DFT results

compound & space group & functional & mean density of states in a window of roughly ±0.2 eV centred on E_F [states/eV per atom] & avg. Fermi velocity v_F [10⁵ m/s] \\
\hline
IrSi2 & Fm-3m & DFT (r2SCAN) & 0.320 & 8.628 \\